First-principles data

HSE06 on r2SCAN+rVV10 geometries gives tetragonal Hf0.5Zr0.5O2:Ce (P42/nmc, Ce at 6.25% of cations) (Hf15Zr15Ce2O64 SQS supercell, one configuration, matched to the polar phase's (111) plane at +3% biaxial strain, own lowest-energy orientation) (remark: not checked against measurements; the tetragonal cell is distorted, and is tetragonal only on average) a calculated bandgap energy (counting any defect levels) of 4.0 eV.
HSE06 predicts that t-phase (P42/nmc) ZrO2 with Al and Ga dopants on 3.12% and 3.12% of the cation sites and compensating vacancies on 1.56% of the O sublattice (0 GPa, Zr30AlGaO63 quasirandom supercell, single configuration) (remark: not checked against measurements) has a calculated bandgap energy (counting any defect levels) of 5.5 eV.
r2SCAN+rVV10 predicts that t-Hf0.5Zr0.5O2 (P42/nmc) (Hf16Zr16O64 SQS supercell, one configuration, matched to the polar phase's (101) plane at -1% biaxial strain, own lowest-energy orientation) (remark: not checked against measurements) has a calculated bandgap energy of 4.8 eV.
HSE06 on r2SCAN+rVV10 geometries predicts that SrSnO3 with the perovskite structure (SG Pnma, stress = 0) (remark: not checked against measurements) has a calculated bandgap energy of 3.6 eV.
PBEsol predicts that Ca-doped orthorhombic Pbcn HfO2 with 3.12% of cation sites doped and charge-compensating O vacancies on 1.56% of O sites (Hf31CaO63 SQS supercell, one configuration, matched to the polar phase's (001) plane at -2% biaxial strain, own lowest-energy orientation) (remark: not checked against measurements) has a calculated bandgap energy (counting any defect levels) of 3.8 eV.
HSE06 predicts that Sr-doped tetragonal (P42/nmc) Hf0.5Zr0.5O2 with Sr on 3.12% of cation sites and compensating vacancies on 1.56% of O sites (0 GPa, Zr16Hf15SrO63 quasirandom supercell, single configuration) (remark: not checked against measurements; the tetragonal cell is distorted, and is tetragonal only on average) has a calculated bandgap energy (counting any defect levels) of 5.6 eV.
optB86b-vdW predicts that a parallel bilayer of SnS2 on GaSe in AbbA CaB stacking (sites lettered from the bottom, anions in capitals, strained to a common lattice) (remark: not checked against measurements) has a calculated bandgap energy of 0.5 eV.
HSE06 predicts that wurtzite AlN with Mg on 2.08% of the cation sites and O on 2.08% of the anion sites (stress-free, one quasi-random Al47MgN47O cell) (remark: this method missed its lab check) has a calculated bandgap energy (counting any defect levels) of 5.5 eV.
r2SCAN+rVV10 gives Lu-substituted m-phase ZrO2 (P21/c) with a Lu cation fraction of 18.8% and a compensating O-vacancy fraction of 4.69% (0 GPa, Zr26Lu6O61 quasirandom supercell, single configuration) (remark: not checked against measurements; the monoclinic phase is strongly distorted) a calculated bandgap energy (counting any defect levels) of 4.1 eV.
HSE06 on r2SCAN+rVV10 geometries gives wurtzite ZnO containing 8.33 at.% beryllium relative to total cations ((0001) film, +2% biaxial strain, one Zn44Be4O48 SQS) (remark: this method missed its lab check) a calculated bandgap energy (counting any defect levels) of 2.8 eV.
HSE06 gives t-phase HfO2 (space group P42/nmc) with 3.12 cation% Lu and 3.12 cation% Nb (0 GPa, Hf30LuNbO64 quasirandom supercell, single configuration) (remark: not checked against measurements) a calculated bandgap energy (counting any defect levels) of 5.1 eV.
HSE06 on r2SCAN+rVV10 geometries gives rutile TiO2 with 1 Ti replaced by Mg and 2 interstitial hydrogen in a supercell of 16 formula units (energetically most favorable arrangement found, stress-free cell (P-1)) (remark: not checked against measurements; the rutile cell can't hold a distortion that may lower it) a calculated bandgap energy of 3.6 eV.
HSE06 on r2SCAN+rVV10 geometries predicts that orthorhombic antipolar HfO2 (space group No. 61, Pbca) containing cadmium on 3.12% of its cation sites and charge-balancing oxygen vacancies on 1.56% of its O sites (0 GPa, Hf31CdO63 quasirandom supercell, single configuration) (remark: not checked against measurements) has a calculated bandgap energy (counting any defect levels) of 4.9 eV.
HSE06 on r2SCAN+rVV10 geometries predicts that polar orthorhombic (Pca21) HfO2 with Mg on 3.12% of the cation sites and compensating vacancies on 1.56% of the O sites ((001) film at -2% biaxial strain, one quasi-random Hf31MgO63 cell, uniform polarization reversal with oxygen crossing the cation planes, through Pbcm) has a calculated bandgap energy (at the transition state) of 5.1 eV.
r2SCAN+rVV10 predicts that zirconium-doped Pca2_1 HfO2 (25% of cation sites) with the dopants filling neighbouring cation planes perpendicular to the polar c axis successively (supercell of Hf24Zr8O64, σij = 0 for all components) has a calculated bandgap energy (counting any defect levels) of 4.6 eV.
HSE06 on r2SCAN+rVV10 geometries predicts that wurtzite AlN containing 8.33 at.% gadolinium relative to total cations ((0001) thin film, +3% epitaxial strain, one Al44Gd4N48 SQS supercell, lowest unconstrained path found for ferroelectric switching of 48 f.u.) (remark: 4f levels left out) has a calculated bandgap energy (at the transition state) of 4.2 eV.
LDA predicts that monoclinic (P21/c) ZrO2 with Gd on 3.12% of the cation sites and F on 1.56% of the anion sites (stress-free, one quasi-random Zr31GdO63F cell) (remark: not checked against measurements; 4f levels left out) has a calculated bandgap energy (counting any defect levels) of 3.6 eV.
HSE06 on r2SCAN+rVV10 geometries predicts that wurtzite AlN with La on 8.33% of the cation sites ((0001) film at +1% biaxial strain, one quasi-random Al44La4N48 cell, lowest unconstrained path found for polarization reversal in 48 formula units) has a calculated bandgap energy (at the transition state) of 3.8 eV.
LDA gives La-substituted m-phase ZrO2 (P21/c) with a La cation fraction of 12.5% and a compensating O-vacancy fraction of 3.12% (Zr28La4O62 SQS supercell, one configuration, matched to the polar phase's (001) plane at +2% biaxial strain, own lowest-energy orientation) (remark: not checked against measurements) a calculated bandgap energy (counting any defect levels) of 3.5 eV.
HSE06 on r2SCAN+rVV10 geometries predicts that t-phase ZrO2 (space group P42/nmc) with 3.12 cation% In and 3.12 cation% Nb (0 GPa, Zr30InNbO64 quasirandom supercell, single configuration) (remark: not checked against measurements) has a calculated bandgap energy (counting any defect levels) of 5.0 eV.
HSE06 on r2SCAN+rVV10 geometries gives a superlattice of alternating (110) layers of rock-salt MgO and BeO (P1 phase, 2/2 stacking of cation planes, no applied stress) (remark: not checked against measurements; the rock-salt cell is probably only metastable) a calculated bandgap energy of 6.6 eV.
HSE06 on r2SCAN+rVV10 geometries predicts that cubic zinc-blende GaN with 50% of the cations substituted by Er (0 GPa, Ga24Er24N48 quasirandom supercell, single configuration) (remark: this method missed its lab check; 4f levels left out) has a calculated bandgap energy (counting any defect levels) of 2.8 eV.
PBEsol predicts that TiO2 (anatase, 8 f.u.) with Mg on 1 of the Ti sites and F on 2 of the O sites (lowest-energy arrangement identified, zero stress, space group Cm (No. 8)) (remark: not checked against measurements) has a calculated bandgap energy of 2.0 eV.
HSE06 on r2SCAN+rVV10 geometries predicts that perovskite SrZrO3 with 6 Ca for Sr in 8 formula units (one quasi-random cell, stress-free, space group P21/m) (remark: not checked against measurements) has a calculated bandgap energy of 5.6 eV.
optB86b-vdW predicts that a HfS2/CuInP2S6 heterostructure (monolayer on polar monolayer) (HfS2(√3×√3)/polar layer(1×1), interlayer twist 30°, polar layer strained to commensurability, its Cu side at the interface, its dipole toward the interface) (remark: not checked against measurements) has a calculated bandgap energy of 0.8 eV.
PBEsol predicts that AlN in the wurtzite structure with 25% Mg and 25% Zr cation substitution in the form of all-dopant cation columns along the c direction (supercell of Al24Mg12Zr12N48, σij = 0 for all components) (remark: the same calculation in HSE06 missed its lab check) has a calculated bandgap energy (counting any defect levels) of 2.5 eV.
HSE06 on r2SCAN+rVV10 geometries predicts that layered hexagonal (held flat) Al0.75Sc0.25N with B on 8.33% of the cation sites (clamped to the wurtzite phase's (0001) plane at 0% biaxial strain, one quasi-random Al32Sc12B4N48 cell) (remark: this method missed its lab check) has a calculated bandgap energy (counting any defect levels) of 3.0 eV.
rev-vdW-DF2 predicts that MoS2 (4 layers, stacked AbA BcB AbA BaB) (bottom-up stacking notation, uppercase anions) (remark: not checked against measurements) has a calculated bandgap energy of 1.0 eV.
r2SCAN+rVV10 predicts that 1L-GeS in the SnS-type phase (under -4% biaxial strain, relaxed from a polar initial structure) (remark: not checked against measurements) has a calculated bandgap energy of 1.5 eV.
HSE06 on r2SCAN+rVV10 geometries gives HfO2 (polar orthorhombic, No. 29) doped with Lu and Ta on 12.5% and 12.5% of the cation sites respectively (unstressed, one Hf24Lu4Ta4O64 SQS, uniform polarization inversion, polar → tetragonal → reversed polar) a calculated bandgap energy (at the transition state) of 5.4 eV.
DD-PBE0 on r2SCAN+rVV10 geometries predicts that rutile TiO2 with 4 Si for Ti in 8 formula units (one quasi-random cell, stress-free, space group Cm) (remark: not checked against measurements) has a calculated bandgap energy of 3.4 eV.
HSE06 on r2SCAN+rVV10 geometries predicts that polar orthorhombic (Pca21) Hf0.5Zr0.5O2 with Ga on 6.25% of the cation sites and compensating vacancies on 1.56% of the O sites ((001) film, +2% biaxial strain, one Hf15Zr15Ga2O63 SQS) (remark: not checked against measurements) has a calculated bandgap energy (counting any defect levels) of 5.0 eV.